DFT results

PBEsol gives Mo2Ir2NiSi4 in P3m1 a DOS within ~0.2 eV of EF of 0.473 states/eV per atom. PBE gives In4CuNi in I422, tetragonal (remark: doubtful: the k-mesh, or the interpolation on it, may be too coarse) a DOS within ~0.2 eV of EF of 0.439 states/eV per atom. TPSS predicts that TaTiC2 in C2/m, monoclinic (+1.5% uniaxial strain along [001]) has a DOS within ~0.2 eV of EF of 0.291 states/eV per atom. PW91 predicts that sudburyite (palladium antimonide) in P63/mmc, hexagonal has a DOS within ~0.2 eV of EF of 0.458 states/eV per atom and a mean Fermi velocity ⟨vF⟩ of 7.675 10⁵ m/s.